formula & symmetry & case & method & remark & result & measured \\
\hline
O3-NaScO2 & R-3m & - & r²SCAN & - & volumetric mass density 3.56 g/cm³; energy relative to competing phases -195 meV/atom; cohesive energy of the solid 5.81 eV atom⁻¹ & - \\
PbCdOCl2 & P2_1/c & - & at 0 K, the Pockels tensor & - & largest clamped electro-optic coefficient 0.00 pm/V; clamped (n³r/ε)_max with ε along the field 0.00 pm/V; max. n³r^S 0.00 pm/V & - \\
Na2O2 & P4/mbm & - & r2SCAN+rVV10 & - & magnetization M 0.00 μB/atom & - \\
Cs2BrClF2 & P4/mmm & - & HSE & - & calculated min. direct gap 4.28 eV & - \\
NiAs-type MnSe & - & - & r2SCAN+rVV10 & - & volumetric mass density 5.72 g/cm³; energy relative to competing phases -199 meV/atom; cohesive energy of the solid 4.01 eV atom⁻¹ & MnSe (Fm-3m): cohesive energy 680 kJ/mol (heats of formation); MnSe (cubic, Fm-3m): density 5.45 g/cm³ (298 K) \\
Pd6HgTe2 & I4mm & - & r²SCAN & - & solar absorptance α_s (flat surface) 37 %; negative of the ratio of the real to the imaginary part of the permittivity at 800 nm 0.19; 800 nm reflectivity 64 %; visible light transmittance of a film 10 nm thick 25 % & - \\
KNa2LuF6 & P21 & - & r²SCAN & - & mean atomic volume 14.9 Å³ per atom & - \\
Ba2SrWO6 & C2/m & - & r²SCAN & - & ΔH_f -3.00 eV atom⁻¹ & - \\
ZrSe3 & P21/m & - & r2SCAN+rVV10 & - & lowest Γ-point optical vibrational wavenumber 48 cm-1; max. Gamma-point phonon frequency (incl. LO/TO splitting) 306 cm-1 & - \\
Y2Ni2Ga7Ge & I4mm & - & r²SCAN & - & spectral bandwidth of optical hyperbolicity 0.00 eV; chroma 3; CIE L* 82; a* -2; b* color value (+ yellow, − blue) 3; smallest principal plasma frequency ħω_p 2.18 eV & - \\
Li2LaCu2Si2 & R-3m & - & r²SCAN & - & ΔH_f -0.44 eV atom⁻¹ & - \\
CoCuBe2 & P4/mmm & - & r²SCAN & - & mean atomic volume 8.9 Å³ per atom & - \\
PdAs & Pm-3m & - & r²SCAN & - & calculated E_gap 0.00 eV & - \\
Mg4Hg3Pb & Im-3m & - & r²SCAN & - & ΔH_f -0.16 eV atom⁻¹ & - \\
In4Sn & P-42_1c & - & r2SCAN+rVV10 & - & mean atomic volume 26.9 Å³ per atom & - \\
TbRh2In & Fm-3m & - & r²SCAN & - & mean atomic volume 18.0 Å³ per atom & - \\
BaAu3 & P6/mmm & - & r²SCAN & - & mean atomic volume 28.2 Å³ per atom & - \\
CoAuO2 & P6_3/mmc & temperature: 300 & Boltzmann equation in PET-OMat (on a structure that the potential relaxed and DFT didn't) & - & phonon MFP at 50% of cumulative κ_L at 300 K from the Boltzmann transport equation with an MLIP 78.5 nm & - \\
RbCaBr3 & Pnma & - & HSE & - & calculated E_gap 5.84 eV & - \\
γ-MgAgSb & - & - & r2SCAN, for the best-conducting or the mean polarisation & - & lowest plasmon energy (best-conducting or mean polarization) 0.54 eV & - \\
perovskite CsCaF3 & - & - & r²SCAN & - & high-frequency relative permittivity 2.27; lowest optic-mode frequency ω_opt,min 95 cm-1; maximum phonon frequency ω_max 454 cm-1 & - \\
Cd2SnO4 & Pbam & - & r2SCAN+rVV10 with independent particles and HSE06's gap, where absorption reaches 1 per μm & 0.76 eV above the gap & photon energy at which the absorption coefficient reaches 1 μm⁻¹ 2.86 eV & - \\
ordered K0.5Na0.5BeF3 & Cm & - & r2SCAN+rVV10 & - & calculated E_gap 7.46 eV & - \\
Ni2Cu7Zn7Al3 & R3m & - & r²SCAN & - & volumetric mass density 7.76 g/cm³; energy relative to competing phases 25 meV/atom; cohesive energy of the solid 3.27 eV atom⁻¹; DOS at E_F 0.26 per eV per atom & - \\